Computed values

We ran DFT-r2SCAN on RbNb2O5 (Cmmm) (-1.5% (001) biaxial strain) and found that its unit cell dimension a is 4.084 Å, its b lattice parameter is 12.33 Å, its lattice parameter c is 3.945 Å, its D_calc is 5.871 g cm⁻³, its mean nearest-neighbour (NN) spacing is 2.098 Å and its minimum distance from Nb to its nearest neighbors is 1.969 Å. We ran DFT-PBE on Co2GeSi (P2_1) (-0.8% (100) biaxial strain) and found that its unit cell dimension a is 4.569 Å, its b lattice parameter is 4.501 Å, its lattice parameter c is 4.514 Å, its D_calc is 7.820 g cm⁻³, its mean nearest-neighbour (NN) spacing is 2.341 Å and its minimum distance from Si to its nearest neighbors is 2.320 Å.